{"compound": "Al3CuP2Se2", "space_group": "P-4m2", "system": "O_P defect", "method": "r2SCAN with HSE06 band edges", "remark": "further charges may be stable", "(-/+) level relative to the valence band maximum [eV]": 1.23, "(-/+) level's depth below the conduction band minimum [eV]": 0.67}
{"compound": "C20H12FeN8Pd(-111) surface", "space_group": "P-1", "system": "outermost layer H, subsurface H (out of CH), a half layer of N, a half layer of C, C, a half layer of N, C (out of CH), CH2 and C, from the bulk band edges", "method": "hybrid DFT (HSE06)", "ionization potential [eV]": 5.80}
{"compound": "pectolite (NaCa2Si3O9H)", "system": "O_i defect, at the chemical potential limit most favorable to the defect", "method": "r2SCAN with HSE06 band edges", "defect formation energy at the valence band maximum (q = +2) [eV]": 1.23, "defect formation energy at the valence band maximum (q = +1) [eV]": 1.42, "defect formation energy at the valence band maximum (q = 0) [eV]": 2.51, "defect formation energy at the valence band maximum (q = -1) [eV]": 6.15, "defect formation energy at the valence band maximum (q = -2) [eV]": 9.23}
{"compound": "AlB2", "space_group": "P6/mmm", "system": "dilute O solute on B's site", "method": "DFT (r2SCAN)", "dissolution enthalpy under solute-saturated conditions [eV]": 5.82, "ΔV on adding the solute [Å³ per solute atom]": 4.6, "E_bind of the solute with its most strongly bound neighboring vacancy [eV]": 2.41}